Simulation summary

[GGA-PBEsol] Ag5Sc2 (I4/mmm, tetragonal): calculated band gap = 0.0 eV